First-principles data

hexafluorobutadiene adsorbed on fluorinated wurtzite ZnO(10-10), with 11.9 F per nm² (molecular adsorption, coverage 0.75 nm⁻²) was studied in r2SCAN+rVV10 (remark: the surface is metastable, as it has a lower form; a bond of the surface opens), where its shortest bond from adsorbate C to surface Zn equals 2.07 Å, its shortest bond from adsorbate C to surface O equals 1.36 Å, its largest C-C bond length change, adsorbed minus free molecule equals 0.187 Å and its maximum adsorption-induced C–F bond length change equals 0.162 Å.